1. MgLa₃N (No. 221): TPSS V/N 27 Å³ per atom
2. Ti₂CuAl₅ (No. 65): optB88-vdW V/N 15 Å³ per atom
3. TiW₂NbSi₄ (No. 25): GGA-PBEsol V/N 15 Å³ per atom
4. Cs₂HgSnSe₄ (No. 82): GGA-PBEsol V/N 35 Å³ per atom
5. Ti₃Se₂S₄ (No. 12), at a pressure of 4 GPa: rVV10 V/N 19 Å³ per atom
6. dihafnium sulfide (No. 194), +1.2% [112̄0] uniaxial strain: r²SCAN V/N 19 Å³ per atom
7. La₅ScIn₂N₂ (No. 139): r²SCAN+SOC V/N 26 Å³ per atom
8. CdZnGeO₄ (No. 74): PET-OMat-S (machine-learned potential) V/N 12 Å³ per atom